Calculated properties

At the HSE06 level, Ir on the In site in c-In$_2$O$_3$ (charge +3, spin 3/2, on the In site with 6 O at a mean 2.18 Å, about S6 symmetry, nucleus: In with 6 O at 2.12 to 2.26 Å, 6.12 Å from the atom with the most spin, mean of 6 alike) shows a quadrupolar coupling constant C$_Q$ of ¹¹⁵In of 104 MHz, a η$_{EFG}$ of 0.81 and a Voronoi spin population of the atom of 0.000 electrons.